Computed values

3C-SiC:Sb (F-43m, 1.56% of Si sites, [Sb] = 7.6×10²⁰ cm⁻³) (periodic dopants in charge state q = 0, undoped lattice parameters from r2SCAN, w/o SOC) was studied in LAK on r2SCAN geometries (remark: not checked against measurements), where its EF relative to the CB edge (undoped host, equal number of excess electrons, jellium countercharge) equals 0.411 eV.
Within r2SCAN+rVV10, the reaction OH* + OctSH → C8H17S* + H2O (OctSH = 1-octanethiol) on a-SiO2 slab with 4.1 surface OH per nm² (2.90 nm² supercell) (remark: this method missed its lab check on barriers; one patch of a glass that a learned potential made; the slab has a lower form) is found to have an Ea from the adsorbed state of 1.75 eV and an ETS relative to the separated reactants of 0.71 eV.
Within transition-state theory on r2SCAN+rVV10, an isolated Ir adatom on a monolayer of Ru grown pseudomorphically on Ir(111) (remark: not checked against measurements; the program warned about an electronic state; the added element's arrangement is assumed) is found to have a rate constant k_hop(25 °C) per path, easiest direction of 1100 s⁻¹, a rate constant k_hop(100 °C) per path, easiest direction of 84000 s⁻¹, a rate constant k_hop(250 °C) per path, easiest direction of 1.2e+07 s⁻¹ and a rate constant k_hop(400 °C) per path, easiest direction of 1.8e+08 s⁻¹.
Within rev-vdW-DF2, atomic carbon adsorbed on rhodium (111) with iodine preadsorbed at 6.0 atoms/nm² (surface cell area 1.01 nm²) (remark: this method missed its lab check on clean surfaces) is found to have a formation energy w.r.t. CH4(g) + H2(g) of 2.12 eV and a ΔE_ads relative to the clean surface (positive = weaker adsorption) of 0.72 eV.
A Si atom (in Cl2Si; bonded to 2 Cl, and to 2 O of the surface) of reacted SiCl4 (split into Cl2Si (on O) and 2 × Cl (on Al)) on bare amorphous Al2O3 (coverage 0.90 per nm²) was studied in HSE06 ΔSCF on r2SCAN+rVV10 geometries (remark: not checked against measurements; one small patch, and a learned potential made the glass; other products may be lower), where its Si 2p3/2 chemical shift referenced to the silicon atom bonded to 4 Cl in the free SiCl4 molecule equals -0.49 eV.
Within transition-state theory on rev-vdW-DF2//r2SCAN+rVV10, the reaction Hf(OtBu)4 → C16H35HfO4* + H* (by C-H scission; Hf(OtBu)4 = tetrakis(tert-butoxo)hafnium) at a full inhibitor layer of aniline (bound by aniline → C6H6N* + ½ H2; 5.4 per nm²), less one molecule per cell, on bare (111) face of copper (1.48 nm² supercell, gas pressure 10 Pa) (remark: not checked against measurements; with estimated vibrations) is found to have an Arrhenius Ea of the reaction from the adsorbed state at 250 °C of 3.13 eV, a base-10 logarithm of the unimolecular rate constant from the adsorbed state in s⁻¹ at 250 °C of -18.5, a log10 of the reverse rate constant in s⁻¹ at 250 °C of 9.3 and a log10 of the reaction probability per surface collision at 250 °C of -33.4.
Within r2SCAN meta-GGA, cubic Al in Fm-3m (uniaxial tension along [111] superimposed on a constant hydrostatic pressure of 8 GPa, other stress components relaxed, stress and strain relative to the hydrostatic state) is found to have a transverse strain along [1-10] at 1% tensile strain of -0.3 %, a transverse strain along [1-10] at 2.5% tensile strain of -0.6 %, a transverse strain along [1-10] at 5% tensile strain of -1.1 %, a transverse strain along [1-10] at 7.5% tensile strain of -1.6 %, a transverse strain along [1-10] at 10% tensile strain of -1.9 % and a transverse strain along [1-10] at 12.5% tensile strain of -2.3 %.
Within PBEsol ΔSCF on r2SCAN+rVV10 geometries, a C atom (bonded to 3 H and Al, and to Al of the surface) of intact adsorbed AlMe3 on pristine AlN (10-10) facet (adsorbate coverage of 1.08 per nm²) (remark: its lab check passed, but had no case like this; at best metastable, as a reacted form is lower) is found to have a binding energy Eb of the carbon 1s level with respect to the vacuum level of the surface without adsorbates (calibrated to one measured line) of 288.89 eV.
Fe on Ga's site next to a vacancy of N in wurtzite GaN in P63mc (charge +3, spin 5/2, about C3v symmetry, nucleus: N with 4 Ga at 1.99 to 2.08 Å and 1 Fe at 2.33 Å, 2.33 Å from the atom with the most spin) was studied in HSE06 hybrid DFT, where its l = 1 component of the spin population in the atom's PAW sphere equals 0.084 electrons.
Within transition-state theory on HSE06-D3(BJ)//r2SCAN+rVV10, the reaction N-H* + MoCl5 → N-MoCl4* + HCl at a full inhibitor layer of HCOOH (bound by HCOOH + NH2* → CHO2* + NH3; 4.3 per nm²) on amorphous Si3N4 with surface densities of 4.3 NH2 and 4.3 NH per nm² (1.16 nm² supercell, gas pressure 10 Pa) (remark: not checked against measurements; its edge-sharing tetrahedra may be unusually reactive; one patch of a glass that a learned potential made; the slab has a lower form; with estimated vibrations) is found to have an Arrhenius Ea of the reaction from the adsorbed state at 400 °C of 1.15 eV, a base-10 logarithm of the unimolecular rate constant from the adsorbed state in s⁻¹ at 400 °C of 4.6, a log10 of the reverse rate constant in s⁻¹ at 400 °C of 4.2 and a log10 of the reaction probability per surface collision at 400 °C of -4.4.
Within r2SCAN+rVV10, Ni on Mo's site in free-standing monolayer 2H-MoTe2 (remark: such values missed their lab check) is found to have a trap level Et − Ev (0/-1) of 0.77 eV, a trap depth Ec − Et (0/-1) of 0.41 eV, a CTL (0/-1) w.r.t. vacuum of -4.31 eV, a trap level Et − Ev (-1/-2) of 1.48 eV, a trap depth Ec − Et (-1/-2) of -0.31 eV and a CTL (-1/-2) w.r.t. vacuum of -3.59 eV.
A Ga atom (neighbours O at 1.82, 1.83 and 1.85 Å; nearest metal Zn at 3.14 Å; 1.9 Å from the defect) at an O vacancy (charge +1; the missing O was bonded to 2 Ga and 1 Zn; nearest metals Ga at 1.8 Å, Ga at 1.9 Å, Zn at 2.6 Å, Ga at 3.5 Å and Ga at 3.8 Å) in amorphous oxide of Ga and Zn in the atomic ratio 1:1 was studied in HSE06 on r2SCAN geometries (remark: not checked against measurements; a learned potential made the glass; this method's Ga and In couplings were 30 to 70% too small in two measured radicals; the isotropic part lacks core polarization; this form is never the stable one in HSE06), where its Fermi contact term of the ⁶⁹Ga nucleus equals 661 MHz, its ⁶⁹Ga principal HFCC (smallest in magnitude) equals 616 MHz, its ⁶⁹Ga hyperfine principal value (intermediate in magnitude) equals 619 MHz and its ⁶⁹Ga HFC tensor principal value of greatest magnitude equals 749 MHz.